Relaxed structures from a DFT study of these cases:
- O on C's site with added H near the interface of nitrided SiO2 on the polar faces of 4H-SiC
- O on C's site near the interface of nitrided SiO2 on the polar faces of 4H-SiC

They can include metastable forms and reference structures, such as a clean host or a free molecule. Learned potentials proposed many of the starting structures, and made any amorphous part.

A periodic cell (C82H4N13O63Si122, charge +2, net moment 1 μB), relaxed in HSE06:
284
Lattice="11.0972 0 0 -0.4268 11.089 0 -0.4669 -0.38 26.8402" pbc="T T T"
C 7.988 0.712 0.545
C 2.032 2.072 0.714
C 6.341 6.525 0.744
C 3.289 7.299 0.682
C 0.205 7.956 0.673
C 10.131 2.95 0.801
N 5.009 1.389 0.931
C 1.218 5.069 0.864
N 8.373 8.796 0.89
N 5.406 9.577 0.871
N 2.452 10.261 0.946
N 10.543 10.981 0.902
N 7.097 3.619 0.981
N 4.199 4.293 0.98
N 9.248 5.833 1.017
Si 7.104 10.018 1.241
Si 1.578 0.337 1.344
Si 9.728 1.147 1.297
Si 6.685 1.914 1.344
Si 5.03 7.862 1.266
Si 1.994 8.56 1.314
Si 10.045 9.298 1.278
Si 3.762 2.6 1.355
Si 0.768 3.341 1.414
Si 8.776 4.144 1.425
Si 5.845 4.788 1.433
Si 2.951 5.524 1.414
Si 8.046 7.086 1.394
Si 4.142 10.77 1.35
Si -0.16 6.257 1.453
C 1.578 0.393 3.241
C 9.682 1.147 3.207
C 6.712 1.87 3.241
C 4.999 7.779 3.189
C 1.995 8.505 3.218
C 10.123 9.249 3.2
C 7.129 10.037 3.176
C 4.146 10.746 3.242
C 3.716 2.604 3.258
C 0.75 3.345 3.287
C 8.83 4.097 3.3
C 5.858 4.837 3.307
C 2.889 5.569 3.287
C -0.121 6.293 3.312
C 7.977 7.066 3.276
Si 6.7 8.308 3.844
Si 3.72 9.015 3.825
Si 0.722 9.752 3.833
Si 8.833 10.502 3.817
Si 6.285 0.154 3.853
Si 3.289 0.883 3.867
Si 0.296 1.619 3.861
Si 8.407 2.364 3.88
Si 5.428 3.099 3.89
Si 2.456 3.838 3.901
Si 10.547 4.562 3.899
Si 7.558 5.338 3.913
Si 4.586 6.072 3.893
Si 1.595 6.787 3.869
Si 9.687 7.547 3.877
C 3.73 9.015 5.738
C 0.723 9.751 5.74
C 8.824 10.503 5.734
C 6.292 0.153 5.755
C 3.292 0.887 5.769
C 0.292 1.626 5.758
C 8.412 2.363 5.786
C 5.433 3.103 5.79
C 2.449 3.843 5.797
C 10.546 4.562 5.788
C 7.558 5.334 5.804
C 4.581 6.073 5.792
C 1.591 6.788 5.762
C 9.687 7.547 5.776
C 6.697 8.292 5.767
Si 1.576 0.395 6.339
Si -0.13 6.29 6.33
Si 2.026 8.521 6.304
Si 10.098 9.288 6.326
Si 4.161 10.749 6.346
Si 9.689 1.126 6.378
Si 6.708 1.87 6.403
Si 3.73 2.61 6.398
Si 0.74 3.341 6.396
Si 8.83 4.093 6.397
Si 5.852 4.833 6.412
Si 2.88 5.57 6.399
Si 7.976 7.058 6.403
Si 4.999 7.792 6.399
Si 7.124 10.01 6.387
C 1.566 0.399 8.225
C -0.135 6.304 8.242
C 2.021 8.512 8.231
C 4.185 10.751 8.242
C 9.695 1.11 8.274
C 6.709 1.872 8.308
C 3.732 2.611 8.295
C 0.738 3.349 8.298
C 8.832 4.102 8.283
C 5.846 4.833 8.312
C 2.875 5.577 8.298
C 7.981 7.055 8.313
C 4.986 7.793 8.31
C 10.098 9.297 8.263
C 7.128 10.004 8.299
Si 0.293 8.059 8.479
Si 2.453 10.264 8.655
Si -0.102 -0.083 8.923
Si 7.988 0.638 8.928
Si 4.999 1.374 8.924
Si 2.037 2.085 8.883
Si 10.093 2.846 8.864
Si 7.13 3.603 8.932
Si 4.145 4.337 8.947
Si 1.17 5.103 8.891
Si 9.263 5.816 8.933
Si 6.267 6.556 8.943
Si 3.287 7.29 8.945
Si 8.398 8.777 8.931
Si 5.416 9.51 8.93
H 0.32 7.589 10.114
C 10.087 2.832 10.718
C -0.068 -0.119 10.848
C 7.994 0.634 10.832
C 4.96 1.344 10.838
C 2.057 2.021 10.763
C 7.129 3.598 10.832
C 1.156 5.115 10.767
C 9.287 5.813 10.849
C 6.27 6.556 10.845
C 8.407 8.788 10.833
C 5.367 9.5 10.849
C 4.137 4.343 10.864
C 3.262 7.323 10.871
C 0.297 8.018 11.126
Si 0.729 3.322 11.16
O 2.402 10.222 11.316
Si 9.713 1.147 11.449
Si 8.863 4.059 11.449
Si 6.7 1.871 11.451
Si 3.702 2.612 11.483
Si 5.863 4.828 11.492
Si 2.834 5.55 11.514
Si 7.989 7.051 11.45
Si 4.989 7.758 11.517
Si 10.077 9.301 11.535
Si 7.108 10.014 11.467
Si 1.553 0.426 11.613
Si -0.133 6.206 11.629
Si 2.014 8.461 11.648
Si 4.179 10.745 11.552
C 0.731 3.325 12.886
C 9.728 1.168 13.343
C 6.679 1.886 13.315
C 8.003 7.063 13.31
C 7.105 10.013 13.35
C 3.687 2.616 13.385
C 8.903 4.047 13.363
C 5.907 4.835 13.4
C 2.82 5.506 13.447
C 4.968 7.725 13.434
C 10.108 9.318 13.427
C 4.142 10.715 13.403
C 1.587 0.419 13.541
C -0.134 6.224 13.532
C 1.98 8.477 13.47
Si 0.347 1.844 13.929
Si 8.402 2.358 13.936
Si 2.208 3.733 13.904
Si -0.382 4.361 13.95
Si 7.668 5.332 13.941
Si 6.268 0.174 13.985
Si 5.425 3.135 14.014
Si 9.668 7.582 14.007
Si 6.705 8.265 13.989
Si 3.704 8.979 14.009
Si 8.793 10.561 13.977
Si 3.339 0.906 14.052
Si 4.556 5.957 14.077
Si 0.71 9.74 14.14
Si 1.57 6.712 14.165
C 0.733 3.286 15.208
O 7.976 5.457 15.542
H 6.716 8.267 15.466
O 8.394 2.197 15.568
O 3.5 8.945 15.618
O 8.54 10.752 15.597
N 6.304 0.43 15.71
O 3.644 0.986 15.659
O 4.548 5.676 15.703
N 9.499 7.784 15.703
N 5.379 3.116 15.762
N 1.647 6.793 15.916
N 0.736 9.422 15.86
Si 7.923 0.773 16.227
Si 5.064 1.486 16.326
H 0.72 3.251 16.294
Si 2.136 8.438 16.354
Si 8.996 6.317 16.463
O 10.374 5.446 16.705
Si -0.628 8.777 16.746
Si 5.015 4.506 16.761
Si 0.612 6.254 17.229
O 6.129 5.19 17.716
O 7.909 0.892 17.794
O 3.919 3.936 17.842
O 8.227 6.765 17.77
O 0.024 7.681 17.751
O 4.916 1.54 17.931
O 2.579 8.437 17.871
O 9.762 9.703 17.851
O 1.162 5.655 18.639
Si 6.879 6.353 18.553
O 5.97 7.682 18.708
O 0.309 0.649 18.822
Si 4 2.604 18.784
O 2.528 1.989 18.981
Si 10.024 10.492 19.24
Si 7.625 0.397 19.305
O 6.045 10.342 19.333
Si 2.476 8.862 19.415
O 2.091 10.429 19.427
Si 1.732 0.747 19.595
O 9.018 -0.212 19.796
Si 5.55 8.842 19.763
O 7.446 5.802 19.947
O 3.963 8.774 20.016
O 10.149 6.214 20.135
Si 0.686 6.375 20.063
O 1.434 7.835 20.122
O 7.41 1.744 20.157
O 4.634 2.831 20.235
O -0.37 9.829 20.572
Si 8.812 5.519 20.772
O 8.932 3.895 20.883
O 1.403 0.889 21.184
O 6.243 8.455 21.158
Si 7.923 2.716 21.361
O 1.199 5.645 21.411
Si 5.133 2.631 21.758
Si 0.21 10.692 21.844
O 6.554 3.391 21.922
O 5.429 1.088 22.166
O 8.575 6.149 22.228
O 7.608 10.43 22.165
O 8.656 1.84 22.511
Si 6.617 9.216 22.515
O 10.529 0.05 22.791
O 3.987 3.139 22.758
O 1.27 9.928 22.8
Si 8.975 0.333 23.008
Si 1.3 5.781 23.012
O 5.323 9.824 23.255
Si 5.283 0.246 23.539
Si 7.732 6.623 23.498
O 2.351 6.922 23.451
O 7.345 8.175 23.466
O 1.835 4.376 23.567
O 6.4 5.722 23.673
O -0.09 6.13 23.745
O 3.728 0.224 23.889
Si 3.193 3.673 24.044
Si 2.039 10.366 24.162
O 8.623 0.02 24.575
O 4.588 7.327 24.709
O 6.141 0.877 24.783
O 4.204 4.691 24.788
Si 5.297 5.873 24.828
O 8.638 6.54 24.815
Si 2.993 7.533 24.788
O 2.558 9.061 24.936
O 1.512 0.143 25.133
O 2.661 2.545 25.078
Si 10.125 6.058 25.093
O -0.045 2.177 25.217
O 8.275 2.376 25.359
Si 7.602 0.877 25.503
O 9.984 4.482 25.482
Si 1.432 1.666 25.67
Si 9.739 2.922 25.817
O 2.533 6.718 26.127
O -0.294 7.147 26.13
O 6.122 5.87 26.214
H 0.791 4.694 26.615

A periodic cell (C82H4N13O63Si122, charge +1), relaxed in HSE06:
284
Lattice="11.0972 0 0 -0.4268 11.089 0 -0.4669 -0.38 26.8402" pbc="T T T"
C 8.002 0.694 0.562
C 2.043 2.052 0.733
C 3.299 7.282 0.701
C 0.216 7.935 0.692
C 10.143 2.931 0.822
C 6.349 6.508 0.761
C 1.227 5.048 0.888
N 8.388 8.778 0.91
N 5.419 9.559 0.892
N 10.557 10.961 0.923
N 5.02 1.369 0.951
N 7.109 3.6 0.997
N 4.208 4.274 0.998
N 9.26 5.814 1.033
N 2.463 10.241 0.966
Si 9.744 1.126 1.325
Si 5.04 7.845 1.294
Si 2.003 8.54 1.343
Si 10.059 9.278 1.31
Si 7.118 10 1.267
Si 1.591 0.316 1.374
Si 6.696 1.895 1.366
Si 3.773 2.58 1.38
Si 0.778 3.321 1.445
Si 2.959 5.507 1.438
Si 8.059 7.067 1.416
Si 4.153 10.75 1.379
Si 8.789 4.127 1.451
Si 5.856 4.769 1.452
Si -0.149 6.239 1.482
C 9.7 1.125 3.233
C 5.007 7.763 3.209
C 2.004 8.486 3.242
C 10.14 9.229 3.225
C 7.145 10.02 3.197
C 1.592 0.369 3.267
C 6.725 1.85 3.258
C 3.726 2.581 3.278
C 0.759 3.321 3.315
C 8.845 4.079 3.32
C 5.869 4.819 3.319
C 2.896 5.553 3.309
C -0.108 6.277 3.335
C 7.992 7.048 3.293
C 4.157 10.725 3.267
Si 6.296 0.133 3.878
Si 3.299 0.86 3.9
Si 0.317 1.592 3.902
Si 8.422 2.345 3.9
Si 5.439 3.08 3.908
Si 2.466 3.819 3.923
Si 10.561 4.55 3.935
Si 7.569 5.32 3.931
Si 4.596 6.054 3.911
Si 1.603 6.774 3.91
Si 9.702 7.529 3.913
Si 6.712 8.29 3.864
Si 3.725 8.994 3.862
Si 0.736 9.729 3.879
Si 8.854 10.478 3.852
C 6.302 0.133 5.777
C 3.305 0.861 5.8
C 0.321 1.59 5.806
C 8.428 2.344 5.795
C 5.441 3.083 5.801
C 2.458 3.822 5.81
C 10.564 4.556 5.819
C 7.568 5.317 5.814
C 4.592 6.054 5.8
C 1.6 6.774 5.801
C 9.702 7.53 5.804
C 6.709 8.276 5.775
C 3.728 8.993 5.771
C 0.743 9.724 5.783
C 8.854 10.473 5.76
Si 1.603 0.349 6.412
Si 9.703 1.102 6.399
Si 6.722 1.855 6.411
Si 3.735 2.59 6.417
Si 0.751 3.322 6.422
Si 8.844 4.078 6.409
Si 5.862 4.815 6.421
Si 2.889 5.55 6.413
Si -0.116 6.294 6.41
Si 7.99 7.043 6.417
Si 5.01 7.773 6.41
Si 2.024 8.492 6.395
Si 10.13 9.253 6.411
Si 7.149 9.991 6.398
Si 4.174 10.721 6.378
C 1.624 0.321 8.338
C 9.704 1.103 8.281
C 6.717 1.861 8.304
C 3.73 2.59 8.306
C 0.749 3.318 8.313
C 8.835 4.09 8.285
C 5.852 4.814 8.313
C 2.888 5.546 8.297
C -0.119 6.305 8.292
C 7.992 7.043 8.314
C 5.008 7.768 8.308
C 2.027 8.482 8.299
C 10.134 9.264 8.312
C 7.153 9.991 8.295
C 4.192 10.721 8.274
Si 2.522 10.175 8.834
Si 7.994 0.629 8.929
Si 5.008 1.366 8.914
Si 2.039 2.053 8.922
Si 10.095 2.839 8.871
Si 7.137 3.593 8.932
Si 1.174 5.086 8.893
Si 9.277 5.807 8.93
Si 6.285 6.536 8.941
Si 3.31 7.253 8.945
Si 0.304 8.025 8.928
Si 8.429 8.768 8.937
Si 5.462 9.478 8.925
Si -0.114 -0.103 8.958
Si 4.151 4.314 8.951
O 2.879 9.902 10.534
C 10.064 2.856 10.722
C 7.947 0.647 10.827
C 4.952 1.341 10.812
C 2.018 2.033 10.798
C 7.126 3.6 10.827
C 1.165 5.113 10.758
C 9.28 5.823 10.834
C 6.281 6.536 10.838
C 0.314 8.076 10.835
C 8.433 8.781 10.832
C 5.477 9.46 10.833
C 10.887 -0.048 10.859
C 4.139 4.307 10.861
C 3.296 7.245 10.86
Si 0.704 3.35 11.169
Si 9.632 1.187 11.447
Si 6.67 1.881 11.432
Si 8.852 4.087 11.444
Si 7.992 7.058 11.437
Si 4.238 10.694 11.404
Si 3.68 2.588 11.482
Si 5.856 4.82 11.483
Si 2.846 5.524 11.499
Si -0.113 6.302 11.486
Si 5.005 7.738 11.494
Si 2.013 8.447 11.47
Si 10.114 9.311 11.483
Si 7.149 10.002 11.453
Si 1.321 0.547 11.74
H 1.546 10.336 11.78
C 0.693 3.355 12.897
C 9.677 1.215 13.348
C 6.639 1.907 13.295
C 7.985 7.085 13.298
C 1.96 8.536 13.34
C 7.086 10.032 13.333
C 4.06 10.723 13.279
C 3.652 2.637 13.383
C 8.874 4.082 13.36
C 5.885 4.848 13.394
C 2.807 5.524 13.429
C -0.142 6.299 13.428
C 4.957 7.736 13.412
C 10.096 9.349 13.386
C 1.478 0.527 13.665
Si 6.217 0.184 13.918
Si 8.357 2.39 13.931
Si 2.172 3.772 13.902
Si -0.408 4.445 13.902
Si 7.641 5.362 13.928
Si 3.669 8.994 13.917
Si 8.774 10.589 13.95
Si 3.279 0.926 14.017
Si 0.275 1.929 14.002
Si 5.389 3.149 13.997
Si 9.659 7.619 13.96
Si 6.686 8.286 13.97
Si 4.536 5.975 14.064
Si 1.551 6.758 14.08
Si 0.686 9.789 14.098
C 0.678 3.411 15.217
H 6.697 8.286 15.449
O 7.94 5.489 15.535
O 3.463 8.967 15.532
O 3.63 0.965 15.62
O 8.331 2.21 15.565
O 8.523 10.763 15.578
N 6.261 0.416 15.657
O 4.532 5.681 15.697
N 9.49 7.81 15.668
N 5.351 3.116 15.751
N 1.62 6.819 15.85
N 0.728 9.434 15.817
Si 7.879 0.765 16.185
Si 5.036 1.478 16.29
H 0.659 3.414 16.303
Si 2.123 8.454 16.296
Si 8.967 6.358 16.436
Si 5.003 4.508 16.745
O 10.337 5.483 16.694
Si -0.629 8.797 16.704
Si 0.596 6.278 17.177
O 6.121 5.192 17.703
O 8.198 6.811 17.747
O 0.026 7.706 17.717
O 7.853 0.868 17.759
O 3.922 3.939 17.848
O 2.592 8.439 17.813
O 9.778 9.725 17.824
O 4.887 1.523 17.899
Si 6.866 6.361 18.534
O 1.148 5.67 18.593
O 5.936 7.673 18.715
O 0.264 0.685 18.838
Si 3.989 2.59 18.762
O 2.505 1.995 18.953
Si 10.004 10.498 19.224
Si 7.595 0.381 19.27
O 6.006 10.338 19.323
Si 2.451 8.866 19.354
O 2.046 10.428 19.355
Si 1.711 0.753 19.569
O 8.98 -0.245 19.759
Si 5.514 8.842 19.757
O 7.446 5.807 19.924
Si 0.677 6.378 20.024
O 3.924 8.787 19.994
O 7.399 1.728 20.131
O 10.141 6.201 20.114
O 1.412 7.844 20.072
O 4.613 2.777 20.227
O -0.389 9.845 20.566
Si 8.806 5.504 20.748
O 8.92 3.877 20.845
O 1.427 0.88 21.169
O 6.198 8.464 21.159
Si 7.909 2.702 21.332
O 1.195 5.671 21.39
Si 5.127 2.606 21.747
Si 0.21 10.701 21.835
O 6.54 3.385 21.886
O 5.45 1.074 22.18
O 8.573 6.105 22.218
O 7.63 10.404 22.156
O 8.629 1.831 22.493
Si 6.623 9.204 22.513
O 10.532 0.082 22.779
O 3.991 3.113 22.758
O 1.26 9.932 22.8
Si 8.972 0.331 23
Si 1.3 5.775 22.996
O 5.353 9.821 23.287
O 7.356 8.143 23.436
O 1.842 4.362 23.525
Si 7.74 6.592 23.492
O 2.351 6.908 23.457
Si 5.297 0.24 23.558
O 6.406 5.698 23.685
O -0.084 6.11 23.75
O 3.736 0.209 23.886
Si 3.19 3.661 24.035
Si 2.041 10.358 24.161
O 8.617 0.014 24.565
O 4.591 7.314 24.699
O 6.145 0.876 24.806
O 4.199 4.682 24.779
Si 5.298 5.86 24.836
O 8.65 6.522 24.806
Si 2.995 7.519 24.796
O 2.558 9.048 24.927
O 1.524 0.135 25.139
O 2.653 2.543 25.076
Si 10.136 6.042 25.105
O -0.038 2.161 25.235
O 8.289 2.361 25.373
Si 7.612 0.865 25.521
O 9.994 4.467 25.494
Si 1.44 1.654 25.691
Si 9.749 2.908 25.842
O 2.546 6.712 26.141
O -0.289 7.131 26.143
O 6.114 5.86 26.225
H 0.796 4.671 26.639

A periodic cell (C82H4N13O63Si122, charge +1), relaxed in HSE06:
284
Lattice="11.0972 0 0 -0.4268 11.089 0 -0.4669 -0.38 26.8402" pbc="T T T"
C 8.001 0.712 0.555
C 2.043 2.073 0.727
C 3.3 7.304 0.703
C 0.217 7.957 0.693
C 10.142 2.95 0.815
C 6.349 6.53 0.762
N 5.02 1.391 0.945
C 1.228 5.073 0.884
N 8.388 8.799 0.906
N 5.419 9.579 0.888
N 10.557 10.981 0.916
N 7.109 3.623 0.991
N 4.207 4.3 0.996
N 9.263 5.838 1.031
N 2.464 10.262 0.962
Si 9.742 1.145 1.317
Si 5.039 7.867 1.295
Si 2.004 8.562 1.341
Si 10.06 9.299 1.306
Si 7.118 10.02 1.263
Si 1.59 0.336 1.368
Si 6.696 1.917 1.358
Si 3.772 2.603 1.373
Si 0.778 3.344 1.435
Si 8.79 4.149 1.444
Si 5.856 4.792 1.449
Si 2.958 5.531 1.44
Si 8.06 7.09 1.414
Si 4.153 10.771 1.374
Si -0.146 6.263 1.482
C 9.698 1.145 3.222
C 6.726 1.872 3.249
C 5.005 7.787 3.212
C 2.005 8.511 3.241
C 10.14 9.25 3.221
C 7.145 10.04 3.193
C 1.592 0.392 3.26
C 3.726 2.608 3.27
C 0.76 3.348 3.304
C 8.846 4.102 3.312
C 5.869 4.843 3.316
C 2.894 5.581 3.311
C -0.105 6.303 3.336
C 7.991 7.071 3.291
C 4.157 10.747 3.262
Si 8.854 10.498 3.846
Si 6.297 0.156 3.87
Si 3.301 0.887 3.888
Si 0.313 1.62 3.883
Si 8.424 2.366 3.889
Si 5.441 3.104 3.9
Si 2.467 3.846 3.918
Si 10.562 4.575 3.927
Si 7.57 5.342 3.926
Si 4.596 6.077 3.912
Si 1.604 6.805 3.919
Si 9.701 7.551 3.91
Si 6.711 8.311 3.864
Si 3.722 9.019 3.865
Si 0.735 9.752 3.875
C 6.305 0.156 5.767
C 3.307 0.892 5.783
C 0.315 1.625 5.778
C 8.432 2.365 5.782
C 5.448 3.108 5.791
C 2.461 3.855 5.806
C 10.565 4.584 5.808
C 7.57 5.336 5.809
C 4.591 6.077 5.802
C 1.601 6.816 5.82
C 9.699 7.548 5.8
C 6.705 8.294 5.776
C 3.724 9.021 5.778
C 0.74 9.753 5.779
C 8.855 10.49 5.755
Si 1.595 0.392 6.373
Si 9.706 1.121 6.383
Si 6.73 1.877 6.4
Si 3.743 2.62 6.402
Si 0.75 3.351 6.405
Si 8.849 4.097 6.4
Si 5.865 4.838 6.418
Si 2.888 5.584 6.421
Si -0.117 6.317 6.411
Si 7.989 7.06 6.416
Si 5.004 7.796 6.414
Si 2.021 8.541 6.425
Si 10.13 9.267 6.406
Si 7.148 10.011 6.392
Si 4.176 10.752 6.368
C 1.602 0.389 8.264
C 9.711 1.11 8.265
C 6.736 1.881 8.291
C 3.747 2.626 8.287
C 0.749 3.35 8.292
C 8.844 4.099 8.275
C 5.857 4.835 8.311
C 2.883 5.592 8.309
C -0.121 6.321 8.29
C 7.988 7.052 8.314
C 4.994 7.791 8.315
C 10.132 9.264 8.308
C 7.147 10.005 8.29
C 4.195 10.761 8.258
C 2.02 8.568 8.369
Si 2.5 10.32 8.829
Si -0.101 -0.105 8.912
Si 8.007 0.639 8.917
Si 5.033 1.405 8.907
Si 2.049 2.101 8.879
Si 10.105 2.844 8.857
Si 7.147 3.61 8.925
Si 4.152 4.352 8.945
Si 1.169 5.106 8.892
Si 9.274 5.81 8.93
Si 6.276 6.559 8.942
Si 8.421 8.777 8.931
Si 5.444 9.506 8.911
Si 3.286 7.311 8.972
Si 0.294 8.025 8.961
O 2.697 10.667 10.531
C 2.054 2.057 10.746
C 10.09 2.824 10.707
C -0.074 -0.128 10.816
C 8.007 0.632 10.816
C 5.044 1.424 10.807
C 7.143 3.612 10.82
C 1.159 5.095 10.757
C 9.244 5.777 10.833
C 6.253 6.561 10.84
C 8.402 8.776 10.826
C 5.397 9.501 10.812
C 4.142 4.353 10.855
C 3.234 7.328 10.893
C 0.201 7.934 10.865
Si 0.733 3.321 11.144
Si 9.727 1.132 11.426
Si 6.735 1.898 11.427
Si 8.86 4.047 11.435
Si 7.977 7.042 11.436
Si 7.12 10.002 11.437
Si 4.228 10.811 11.389
Si 1.576 0.397 11.512
Si 3.714 2.618 11.453
Si 5.865 4.83 11.478
Si 2.827 5.537 11.513
Si -0.166 6.211 11.504
Si 4.967 7.77 11.503
Si 10.102 9.254 11.478
Si 1.811 8.29 11.669
H 1.487 9.767 11.759
C 0.73 3.299 12.867
C 9.728 1.142 13.322
C 6.679 1.868 13.29
C 7.992 7.042 13.298
C 7.095 9.993 13.316
C 4.083 10.68 13.265
C 3.69 2.595 13.353
C 8.894 4.019 13.351
C 5.904 4.818 13.388
C 2.818 5.466 13.446
C 4.959 7.708 13.417
C 10.108 9.286 13.384
C 1.6 0.381 13.477
C -0.143 6.204 13.464
C 1.936 8.361 13.494
Si 6.236 0.144 13.907
Si 0.352 1.81 13.887
Si 8.4 2.328 13.918
Si 2.207 3.699 13.884
Si -0.387 4.34 13.905
Si 7.664 5.311 13.924
Si 3.66 8.941 13.934
Si 8.791 10.529 13.936
Si 3.33 0.877 13.979
Si 5.422 3.114 13.984
Si 9.67 7.552 13.97
Si 6.694 8.25 13.966
Si 4.55 5.937 14.061
Si 0.706 9.694 14.1
Si 1.548 6.645 14.169
C 0.732 3.256 15.182
H 6.711 8.263 15.444
O 8.375 2.151 15.55
O 7.965 5.431 15.53
N 6.27 0.386 15.645
O 3.635 0.943 15.592
O 3.47 8.95 15.556
O 8.524 10.706 15.562
N 5.368 3.087 15.739
O 4.556 5.658 15.694
N 9.503 7.751 15.676
N 0.722 9.398 15.836
N 1.63 6.745 15.92
Si 7.892 0.719 16.173
Si 5.042 1.448 16.274
H 0.718 3.218 16.269
Si 2.124 8.409 16.305
Si 8.986 6.295 16.442
Si 5.015 4.477 16.738
O 10.353 5.418 16.716
Si -0.632 8.748 16.72
Si 0.595 6.226 17.228
O 7.861 0.832 17.746
O 6.124 5.159 17.711
O 8.208 6.755 17.747
O 0.01 7.658 17.743
O 3.922 3.907 17.827
O 2.579 8.413 17.827
O 9.761 9.678 17.831
O 4.884 1.493 17.883
Si 6.869 6.334 18.535
O 1.143 5.631 18.646
Si 3.984 2.561 18.745
O 5.949 7.655 18.704
O 0.27 0.642 18.815
O 2.5 1.967 18.931
Si 10.002 10.468 19.22
Si 7.598 0.364 19.263
O 6.01 10.319 19.318
Si 2.455 8.842 19.366
O 2.058 10.407 19.373
Si 1.71 0.728 19.558
Si 5.522 8.82 19.749
O 8.985 -0.254 19.761
O 7.438 5.801 19.938
O 3.933 8.758 19.992
O 7.397 1.717 20.114
O 10.134 6.201 20.137
Si 0.671 6.366 20.056
O 1.414 7.828 20.094
O 4.6 2.757 20.212
O -0.391 9.827 20.568
O 8.916 3.868 20.841
Si 8.799 5.495 20.76
O 1.413 0.874 21.154
O 6.206 8.449 21.154
Si 7.899 2.693 21.318
O 1.187 5.657 21.417
Si 5.114 2.605 21.735
Si 0.204 10.696 21.83
O 6.53 3.381 21.863
O 5.438 1.076 22.175
O 8.57 6.089 22.233
O 7.625 10.398 22.152
O 8.614 1.825 22.484
Si 6.618 9.198 22.506
O 3.982 3.128 22.744
O 10.526 0.082 22.771
O 1.256 9.936 22.8
Si 8.965 0.328 22.993
Si 1.295 5.778 23.018
O 5.346 9.82 23.273
O 7.35 8.142 23.436
Si 7.736 6.592 23.499
O 2.347 6.915 23.463
Si 5.293 0.24 23.552
O 1.836 4.369 23.557
O 6.404 5.695 23.69
O -0.09 6.125 23.761
O 3.734 0.212 23.885
Si 3.193 3.664 24.036
Si 2.036 10.365 24.161
O 8.616 0.017 24.56
O 4.589 7.32 24.693
O 6.145 0.877 24.796
O 4.202 4.683 24.782
Si 5.295 5.866 24.837
O 8.643 6.536 24.817
Si 2.995 7.529 24.797
O 2.555 9.057 24.929
O 1.519 0.143 25.138
O 2.665 2.539 25.073
Si 10.129 6.057 25.114
O -0.035 2.177 25.229
O 8.291 2.367 25.363
Si 7.611 0.872 25.513
O 9.988 4.479 25.494
Si 1.441 1.664 25.686
Si 9.749 2.919 25.835
O 2.549 6.724 26.144
O -0.291 7.148 26.145
O 6.111 5.878 26.226
H 0.8 4.701 26.635
